Q: What does r2SCAN+SOC give for La2Rh4AgSn3 [C222]?
A: The mean density of states in a window of roughly ±0.4 eV centred on E_F is 0.557 states/eV per atom.

Q: What does DFT (r2SCAN) give for a neutral Ga-on-Mn antisite in Cr3MnGa2 [P4mm] (24-atom cell) (remark: doubtful)?
A: The mean density of states in a window of roughly ±0.4 eV centred on E_F is 0.399 states/eV per atom, the spin polarisation of the electronic states near the Fermi level is 1.77 %, the total magnetic moment per cell is 7.193 Bohr magnetons and the maximum spin magnetic moment on a single atom is 2.640 Bohr magnetons.

Q: What does DFT (PBEsol) give for an Ag_Ir center (next to 4 Ir and 4 Ni) in orthorhombic La2Ir5Ni5 [Pmmm] (Ag doping level: 10%)?
A: The mean density of states in a window of roughly ±0.4 eV centred on E_F is 0.974 states/eV per atom.

Task: estimate the MS0 result for Mo substituting for Hf (14-fold site) in Hf3AlN [Cmcm] (1 in 18).
Answer: mean density of states in a window of roughly ±0.4 eV centred on E_F 0.493 states/eV per atom

Task: estimate the hybrid DFT (HSE06) result for monoclinic Ti4Nb2CN5 [C2/m].
Answer: mean density of states in a window of roughly ±0.4 eV centred on E_F 0.329 states/eV per atom

Q: What does HSE12s give for a Si_Al center in rhombohedral V7Al [R-3m] (1-in-4 replacement)?
A: The mean density of states in a window of roughly ±0.4 eV centred on E_F is 0.897 states/eV per atom.

Q: What does optPBE-vdW give for Cl substituting for S in RhBiS2 [R-3m] (1 in 14)?
A: The mean density of states in a window of roughly ±0.4 eV centred on E_F is 0.257 states/eV per atom.

Task: estimate the r2SCAN+rVV10 result for monoclinic Co3CuAl4 [P2/m].
Answer: mean density of states in a window of roughly ±0.4 eV centred on E_F 0.468 states/eV per atom

Q: What does DFT (r2SCAN) give for orthorhombic Zr3HfTi2Pd6 [Cmmm]?
A: The mean density of states in a window of roughly ±0.4 eV centred on E_F is 0.927 states/eV per atom and the mixing energy relative to ZrTiPd2 and ZrHfPd2 in the P4/mmm structure is 2.950 meV/atom.

Q: What does TM give for Ge substituting for Co in Co2AlSi2 [P-3m1] (1 in 12)?
A: The mean density of states in a window of roughly ±0.4 eV centred on E_F is 0.250 states/eV per atom.

Task: estimate the r2SCAN+rVV10 result for a Cu_Co center (site 5 of 6) in trigonal Co6PdNi [P3m1] (Cu doping level: 16.7%).
Answer: mean density of states in a window of roughly ±0.4 eV centred on E_F 0.789 states/eV per atom, spin polarisation of the electronic states near the Fermi level -63.77 %, total magnetic moment per cell 10.25 Bohr magnetons and maximum spin magnetic moment on a single atom 2.061 Bohr magnetons

Q: What does v2-sregTM give for a V_Bi (q = 0) center in trigonal Ti6Bi2As [P31m] (supercell size: 27 atoms)?
A: The mean density of states in a window of roughly ±0.4 eV centred on E_F is 0.984 states/eV per atom.

Task: estimate the DFT (r2SCAN) result for a C_i (q = 0) center in tetragonal Nb2Pd9Sb [P4/mmm] (supercell size: 24 atoms).
Answer: mean density of states in a window of roughly ±0.4 eV centred on E_F 0.594 states/eV per atom

Task: estimate the r2SCAN+SOC result for tetragonal AuCu2InS4 [I-42m] (remark: doubtful: the average over energy may be far from the value at the Fermi level itself, and can even change the other way).
Answer: mean density of states in a window of roughly ±0.4 eV centred on E_F 0.571 states/eV per atom

Q: What does OFR2 give for an In_Ta center in rhombohedral tantalum disulfide (TaS2) [R-3m] (In doping level: 14.3%) (remark: doubtful: the cells may differ in a second way, such as a distortion that only some of them made, so their differences needn't come from the stated change)?
A: The mean density of states in a window of roughly ±0.4 eV centred on E_F is 0.340 states/eV per atom.

Task: estimate the TM result for a V_P (q = 0) center in trigonal BaAuP [P-3m1] (supercell size: 54 atoms).
Answer: mean density of states in a window of roughly ±0.4 eV centred on E_F 0.267 states/eV per atom